Calculated properties

Na₂SrBiH [P4/mmm]
functional: r2SCAN+rVV10
electrons per atom (filled shells, Bi 6s): 1.8
band centre from the valence band top (filled shells, Bi 6s): -9.93 eV
electrons per atom (filled shells, Bi 6p): 4.8
band centre from the valence band top (filled shells, Bi 6p): -1.40 eV
electrons per atom (filled shells, H 1s): 1.6
band centre from the valence band top (filled shells, H 1s): -4.11 eV

C₁₄H₈N₆O₄Pb [P2₁2₁2]
functional: r2SCAN+rVV10
formation energy: -0.20 eV/atom